orthorhombic Sc₃GeTe₂ (Fddd), (001) face, 18.0 Å thick | r2SCAN+SOC | DOS within ~0.2 eV of EF 0.448 states/eV per atom
monoclinic Ba₃Zn₄Ge₂ (C2/m), (010) face, 4.4 Å thick | r²SCAN | DOS within ~0.2 eV of EF 0.398 states/eV per atom
monoclinic Y₆P₅As (C2/m), (010) face, 11.9 Å thick | r²SCAN | DOS within ~0.2 eV of EF 0.103 states/eV per atom
Sc₂RuIr, (110) surface slab, thickness t ≈ 9 Å | GGA-PBEsol | DOS within ~0.2 eV of EF 0.860 states/eV per atom
monoclinic Au₅In₂ (C2/c), (001) face, 3.8 Å thick | HSE | DOS within ~0.2 eV of EF 0.211 states/eV per atom
half-Heusler TmNiSb, (110) face, 6.6 Å thick | GGA-PBEsol | DOS within ~0.2 eV of EF 3.566 states/eV per atom | spin polarization near the Fermi level -78.32 % | highest spin magnetic moment among all atomic sites 1.503 μ_B
tetragonal CrNi₅Zn₄ (P4/mmm), (110) face, 7.3 Å thick | HSE (remark: doubtful) | DOS within ~0.2 eV of EF 0.282 states/eV per atom
Ti3CuZn2 (P4/mmm), (110) surface, 7.8 Å film | r²SCAN | DOS within ~0.2 eV of EF 1.222 states/eV per atom
monoclinic LaGa₃ (C2/m) | r²SCAN | DOS within ~0.2 eV of EF 0.210 states/eV per atom
tetragonal TiV₄Pt₅ (P4/mmm) | GGA-PBEsol | DOS within ~0.2 eV of EF 0.748 states/eV per atom | arithmetic mean of the Voigt and Reuss shear moduli 145.5 GPa | isotropic Young's modulus in the Voigt–Reuss–Hill (VRH) scheme 367.9 GPa | c11 540.2 GPa | c12 95.01 GPa | c13 155.3 GPa
MoIr (P4/mmm) | r²SCAN | DOS within ~0.2 eV of EF 0.472 states/eV per atom | mean Fermi speed 7.737 10⁵ m/s
monoclinic IrPt₂S₆ (C2/m), nanosheet, 2 ML | HSE06+D3(BJ) | DOS within ~0.2 eV of EF 0.267 states/eV per atom
La3Rh2PtSn3 (P-62m), (10-10) surface, 19.4 Å film | r²SCAN | DOS within ~0.2 eV of EF 0.552 states/eV per atom
orthorhombic ScGe₂ (Cmcm), (100) face, 5.8 Å thick | HSE | DOS within ~0.2 eV of EF 0.521 states/eV per atom
tetragonal AgCuGa₄ (P4/mmm), (101) face, 10.2 Å thick | GGA-PBEsol | DOS within ~0.2 eV of EF 0.349 states/eV per atom
orthorhombic Y₂Cu₂Ga (Immm), (100) face, 6.2 Å thick | GGA-PBEsol | DOS within ~0.2 eV of EF 0.947 states/eV per atom
LaYNiCu (Amm2), (010) surface, 3.8 Å film | GGA-PBEsol | DOS within ~0.2 eV of EF 1.055 states/eV per atom
rhombohedral Ti₂TaMo₂ (R3̄m), (0001) face, 4.6 Å thick | HSE | DOS within ~0.2 eV of EF 0.779 states/eV per atom
Ti3Se (Cmcm) | mBEEF | DOS within ~0.2 eV of EF 0.715 states/eV per atom
monoclinic IrSi (P2₁/c), (010) face, 20.5 Å thick | HISS | DOS within ~0.2 eV of EF 0.116 states/eV per atom
tetragonal TiMoCu (P4/nmm) | GGA-PBEsol | DOS within ~0.2 eV of EF 0.518 states/eV per atom | arithmetic mean of the Voigt and Reuss shear moduli 86.95 GPa | isotropic Young's modulus in the Voigt–Reuss–Hill (VRH) scheme 226.0 GPa | c11 309.3 GPa | c12 141.4 GPa | c13 120.2 GPa
Ti3Nb2Al2 (R-3m), (0001) surface, 13.3 Å film | GAM | DOS within ~0.2 eV of EF 1.232 states/eV per atom
orthorhombic CaLaNiCu (Amm2), (110) face, 8.5 Å thick | GGA-PBEsol | DOS within ~0.2 eV of EF 0.754 states/eV per atom
ReAl12 (Im-3), (001) surface, 11.2 Å film | HSE | DOS within ~0.2 eV of EF 0.276 states/eV per atom
tetragonal Nb₆WRh (I4/mmm), (100) face, 9.1 Å thick | HSE | DOS within ~0.2 eV of EF 0.754 states/eV per atom
tetragonal Sc₂NiAg (P4/mmm), (110) face, 4.5 Å thick | BEEF-vdW | DOS within ~0.2 eV of EF 1.048 states/eV per atom
tetragonal NbRu₃ (I4/mmm), (100) face, 3.8 Å thick | optB88-vdW | DOS within ~0.2 eV of EF 1.762 states/eV per atom
Co3Zn2Ge2 (R-3m), (0001) surface, 12.9 Å film | GGA-PBEsol | DOS within ~0.2 eV of EF 0.624 states/eV per atom
trigonal La₂Fe₃ (P3̄m1), (101̄0) face, 3.5 Å thick | PBEsol+SOC | DOS within ~0.2 eV of EF 0.737 states/eV per atom | highest spin magnetic moment among all atomic sites 2.216 μ_B | magnitude of the largest atomic orbital magnetic moment 0.062 μ_B
Fe4CoAl2 (R-3m) | PBEsol+SOC | DOS within ~0.2 eV of EF 0.880 states/eV per atom | highest spin magnetic moment among all atomic sites 2.044 μ_B | magnitude of the largest atomic orbital magnetic moment 0.045 μ_B
trigonal Sc₃RuPt₂ (P3̄m1), (101̄0) face, 15.8 Å thick | optB86b-vdW | DOS within ~0.2 eV of EF 0.535 states/eV per atom
trigonal Sn₂GeSi (P3̄m1), (101̄0) face, H-passivated thin film, t = 14.6 Å | GGA-PBEsol | DOS within ~0.2 eV of EF 0.059 states/eV per atom | γ (relative to bulk and molecular H₂) 0.068 J m⁻²